| Formula | Symmetry | Theory | Result |
|---|---|---|---|
| tetragonal Y₄MgIn₃ | I4/mmm | r2SCAN | unscreened plasma energy of free electrons 3.00 eV; least unscreened plasma energy over polarisations 2.78 eV; lowest plasmon 12.32 eV; plasmonic quality −ε1/ε2 at 633 nm 0.13; sunlight absorbed by an opaque piece 43 %; daylight through a 10 nm film 22 % |
| Ca2Zn5Ge3 | Ibam | r2SCAN | interband ε2 (0.5 eV) 50; interband ε2 (0.75 eV) 45; interband ε2 (1 eV) 22; interband ε2 (1.25 eV) 20; interband ε2 (1.5 eV) 23; interband ε2 (2 eV) 23 |
| rhombohedral RbNa₂Ag₃Sb₂ | R3̄m | r²SCAN+rVV10 | volume 27 Å³/atom |
| cubic Cs₂LiCeBr₆ | Fm3̄m | r²SCAN+U | site moments (Ce) 1.00 μB |
| Ga2Sn | Fd-3m | r2SCAN | volume 21 Å³/atom |
| tetragonal MnPdPtGa | I4̄m2 | r2SCAN | log moment slope with log volume 0.36; hydrostatic bulk modulus 169 GPa |
| orthorhombic La₃Rh₇P₂ | Cmmm | r2SCAN | nearest neighbours (Rh–P) 2.31 Å; nearest neighbours (La–Rh) 2.90 Å |
| orthorhombic BaSrAgGe₃ | Fmmm | r2SCAN | mean Bader charge (Ba) 1.24 e; mean Bader charge (Sr) 1.43 e; mean Bader charge (Ag) -0.52 e; mean Bader charge (Ge) -0.72 e |
| tetragonal CaThN₂ | I4₁/amd | r2SCAN | volume 17 Å³/atom |
| tetragonal Fr₅HI₄ | I4 | r²SCAN+rVV10 | electrons per atom (filled shells, H 1s) 1.6; band centre from the valence band top (filled shells, H 1s) -0.09 eV; electrons per atom (filled shells, I 5p) 5.7; band centre from the valence band top (filled shells, I 5p) -1.62 eV |
| tetragonal barium yttrium tantalate | - | r2SCAN | density 7.05 g/cm³ |
| Rb4AuSb | C2/c | r2SCAN | volume 44 Å³/atom |
| monoclinic Na₂Tl₃OsO₆ | C2/m | r2SCAN | mean Bader charge (Na) 0.89 e; mean Bader charge (Tl) 0.75 e; mean Bader charge (Os) 2.63 e; mean Bader charge (O) -1.11 e |
| MgAu2Zn | I-4m2 | r2SCAN | absorption of a small sphere in water (400 to 700 nm) 13 μm²/μm³; absorption of a small sphere in water (700 to 1350 nm) 2.4 μm²/μm³ |
| rhombohedral Ba₂LaIrO₆ | R3̄ | r2SCAN | mean Bader basin volume (Ba) 23.6 Å³; mean Bader basin volume (La) 17.3 Å³; mean Bader basin volume (Ir) 11.1 Å³; mean Bader basin volume (O) 13.6 Å³ |
| La2FePt3Si4 | P-4m2 | r2SCAN | energy of formation -1.0 eV/atom |
| monoclinic Zr₂Co₂Si | C2/c | r2SCAN | elastic constant (C46) 18.4 GPa |
| tetragonal Na₂GaAlTe₄ | I4̄ | r²SCAN+rVV10 | mean Bader basin volume (Na) 11.4 Å³; mean Bader basin volume (Ga) 17.6 Å³; mean Bader basin volume (Al) 8.2 Å³; mean Bader basin volume (Te) 53.6 Å³ |
| orthorhombic CaCu₅Ga₂ | Immm | r2SCAN | field gradient Vzz (Ca) -1.83 ×10²¹ V/m²; field gradient's asymmetry (Ca) 0.28; quadrupole coupling size (Ca) 1.80 MHz; highest NQR line (Ca) 0.383 MHz; field gradient Vzz (Ga) -5.64 ×10²¹ V/m²; field gradient's asymmetry (Ga) 0.80 |
| monoclinic Sr₃Sc₂HfAs₆ | C2/m | r²SCAN+rVV10 | unscreened plasma energy of free electrons 3.13 eV; least unscreened plasma energy over polarisations 2.48 eV; lowest plasmon 15.22 eV; sunlight absorbed by an opaque piece 61 %; daylight through a 10 nm film 45 %; width of hyperbolic range 0.00 eV |
| LiPTeO5 | P-1 | r2SCAN | electron density of states mass 3.5 m_e; effective density of conduction states at 300 K 1.6e+20 per cm³; distance to the next conduction band 0.36 eV; hole mass 1.8 m_e; hole density of states mass 2.2 m_e; effective density of valence states at 300 K 8.2e+19 per cm³ |
| orthorhombic Sr₃Ag₂Au₃ | Cmcm | r2SCAN | reflectance (450 nm) 55 %; reflectance (550 nm) 63 %; reflectance (633 nm) 57 %; reflectance (650 nm) 56 % |
| rhombohedral strontium hexafluorogermanate | R3̄m | r2SCAN | electron density of states mass 0.59 m_e; effective density of conduction states at 300 K 1.1e+19 per cm³; distance to the next conduction band 4.13 eV; hole mass 2.9 m_e; hole density of states mass 3.4 m_e; effective density of valence states at 300 K 1.6e+20 per cm³ |
| hexagonal SrPtIn | P6̄2m | r2SCAN | volume 24 Å³/atom |